Computed values

## V3Zr3HfN7 (space group R3m)
r²SCAN results
mean density of states in a window of roughly ±0.4 eV centred on E_F: 0.532 states/eV per atom

## La4GeAs2 (space group I-42d)
r²SCAN results
mean density of states in a window of roughly ±0.4 eV centred on E_F: 0.805 states/eV per atom

## Si4C (space group I4_1/amd)
rMS-RPBEl results
mean density of states in a window of roughly ±0.4 eV centred on E_F: 0.086 states/eV per atom

## T′-La2CuO4 (space group I4/mmm), Br substituting for O (4-fold site), 5% Br
r²SCAN results
mean density of states in a window of roughly ±0.4 eV centred on E_F: 0.107 states/eV per atom

## Co2CaSiGe (space group I4mm), substitutional Zn impurity at the Si site (Zn_Si), 1 in 5
r²SCAN+rVV10 results
mean density of states in a window of roughly ±0.4 eV centred on E_F: 0.471 states/eV per atom

## Pt3Ge2 (space group Cmcm), substitutional Sn impurity at the Ge site (Sn_Ge) (7-fold site), 1 in 12
r²SCAN+SOC results
mean density of states in a window of roughly ±0.4 eV centred on E_F: 0.382 states/eV per atom

## Al2Fe3Si (space group P-3m1), substitutional Zn impurity at the Si site (Zn_Si), 1 in 9
r²SCAN results
remark: doubtful
mean density of states in a window of roughly ±0.4 eV centred on E_F: 0.562 states/eV per atom
spin polarisation near the Fermi level: -32.56 %
total magnetization of the cell: 16.4 Bohr magnetons
largest on-site spin moment: 1.959 Bohr magnetons

## AlAu2Ti (space group Fm-3m), substitutional Cu impurity at the Au site (Cu_Au), 1 in 16
GGA-PBEsol results
mean density of states in a window of roughly ±0.4 eV centred on E_F: 0.639 states/eV per atom

## Al3CuRu (space group I4mm), neutral Al on the Ru site (Al_Ru), 25-atom cell
MS-B86bl results
mean density of states in a window of roughly ±0.4 eV centred on E_F: 0.266 states/eV per atom

## ordered Sr0.5Ca0.5Si0.5Ge0.5N (space group Pm)
HSEsol results
mean density of states in a window of roughly ±0.4 eV centred on E_F: 0.157 states/eV per atom

## Al3Pd4Ti (space group R-3m), substitutional Ge impurity at the Al site (Ge_Al) (site 1 of 2), 1 in 12
GGA-PBEsol results
mean density of states in a window of roughly ±0.4 eV centred on E_F: 0.544 states/eV per atom

## Ga2ZnAu2 (space group P6_3/mmc), substitutional Cd impurity at the Au site (Cd_Au), 1 in 12
HISS results
mean density of states in a window of roughly ±0.4 eV centred on E_F: 0.283 states/eV per atom

## Au3Cr (space group I4/mmm)
r²SCAN results
mean density of states in a window of roughly ±0.4 eV centred on E_F: 0.278 states/eV per atom
largest on-site spin moment: 3.964 Bohr magnetons

## Ni2MgP2 (space group I4/mmm), substitutional Co impurity at the Ni site (Co_Ni), 1 in 10
AM05 results
mean density of states in a window of roughly ±0.4 eV centred on E_F: 0.464 states/eV per atom

## WB4 (space group P63/mmc), neutral H interstitial, 40-atom cell
HSE06 results
mean density of states in a window of roughly ±0.4 eV centred on E_F: 0.071 states/eV per atom

## In3Al2As5 (space group C2/m)
r²SCAN+D4 results
mean density of states in a window of roughly ±0.4 eV centred on E_F: 0.434 states/eV per atom

## Sr5Pd2Ag (space group Fmmm), neutral Sr interstitial, 32-atom cell
optB88-vdW results
mean density of states in a window of roughly ±0.4 eV centred on E_F: 0.638 states/eV per atom

## Nb2C (space group P-3m1)
vdW-DF3-opt1 results
mean density of states in a window of roughly ±0.4 eV centred on E_F: 0.545 states/eV per atom

## Ni9TaSb2 (space group P4/mmm), substitutional Nb impurity at the Ta site (Nb_Ta), 1 in 4
r²SCAN results
mean density of states in a window of roughly ±0.4 eV centred on E_F: 0.646 states/eV per atom

## RhP3 (space group Im-3)
GGA-PBEsol results
mean density of states in a window of roughly ±0.4 eV centred on E_F: 0.132 states/eV per atom

## Al3Fe2Si (space group Fd-3m), substitutional As impurity at the Al site (As_Al), 1 in 12
HISS results
mean density of states in a window of roughly ±0.4 eV centred on E_F: 0.198 states/eV per atom

## Fe2MnTi3 (space group P4/mmm), neutral Ti vacancy defect (Vac_Ti) (next to 8 Fe), 24-atom cell
GGA-PBEsol results
mean density of states in a window of roughly ±0.4 eV centred on E_F: 0.950 states/eV per atom
spin polarisation near the Fermi level: -33.99 %
largest on-site spin moment: 0.959 Bohr magnetons

## IrFe3Sc2 (space group R-3m)
EV93 results
mean density of states in a window of roughly ±0.4 eV centred on E_F: 0.740 states/eV per atom
spin polarisation near the Fermi level: -7.23 %
largest on-site spin moment: 2.170 Bohr magnetons

## Pt2VS4Te2 (space group P-1)
vdW-DF results
mean density of states in a window of roughly ±0.4 eV centred on E_F: 0.392 states/eV per atom
spin polarisation near the Fermi level: 58.27 %
largest on-site spin moment: 1.579 Bohr magnetons

## Al6NAsSb4 (space group C2), neutral Sb vacancy defect (Vac_Sb) (site 4 of 4), 36-atom cell
GGA-PBEsol results
mean density of states in a window of roughly ±0.4 eV centred on E_F: 0.159 states/eV per atom

## Al2FeB2 (space group P4/mbm), neutral B self-interstitial (B_i), 40-atom cell
HSEsol results
mean density of states in a window of roughly ±0.4 eV centred on E_F: 0.140 states/eV per atom
spin polarisation near the Fermi level: -7.08 %
total magnetization of the cell: 6.75 Bohr magnetons
largest on-site spin moment: 1.438 Bohr magnetons

## Hf3ScTe8 (space group C2/m), neutral Sc self-interstitial (Sc_i), 24-atom cell
rVV10 results
mean density of states in a window of roughly ±0.4 eV centred on E_F: 0.289 states/eV per atom

## Hf3WSc3N8 (space group R-3m)
vdW-DF-C09 results
mean density of states in a window of roughly ±0.4 eV centred on E_F: 0.291 states/eV per atom

## GaIn2Mg3 (space group Cmmm)
GGA-PBEsol results
mean density of states in a window of roughly ±0.4 eV centred on E_F: 0.374 states/eV per atom

## Mn4FeGe3 (space group P-31m), neutral Fe-on-Ge antisite, 32-atom cell
LDA results
mean density of states in a window of roughly ±0.4 eV centred on E_F: 0.629 states/eV per atom
spin polarisation near the Fermi level: -31.99 %
total magnetization of the cell: 58.75 Bohr magnetons
largest on-site spin moment: 3.584 Bohr magnetons

## Rh3Ni3Cu2Al8 (space group P4/mmm)
vdW-DF2 results
mean density of states in a window of roughly ±0.4 eV centred on E_F: 0.383 states/eV per atom

## Al5Cr3V (space group Imm2)
r²SCAN results
remark: doubtful
mean density of states in a window of roughly ±0.4 eV centred on E_F: 0.515 states/eV per atom
spin polarisation near the Fermi level: 13.24 %
Hill shear modulus: 73.89 GPa
Young's modulus (Voigt–Reuss–Hill average): 176.9 GPa
frequency of the highest optical mode at Γ in the computed cell: 353.2 1/cm
largest on-site spin moment: 3.102 Bohr magnetons